Simulation summary

Calculations on WS₂ (2H, freestanding monolayer, 2% biaxial tension) with C in place of one S atom with HSE06 yield a most stable charge with Fermi level in mid gap of 0.00 e, a highest stable charge of 0.00 e and a lowest stable charge of -1 e.